crystal; space group; case; functional; calculated E_g (direct) [eV]
tetragonal HfGeSi2O8; I-4m2, tetragonal; -1.6% (001) biaxial strain; PBE0@PBE; 3.792